Q: What does LDA give for the (100) facet of Ca6ZnGa [I4/mmm] (7.8 Å film)?
A: The density of states within about 0.2 eV of the Fermi level is 1.065 states/eV per atom.

Q: What does r2SCAN give for the (10-10) facet of rhombohedral barium bismuthate [R-3] (5.3 Å film)?
A: The density of states within about 0.2 eV of the Fermi level is 0.432 states/eV per atom.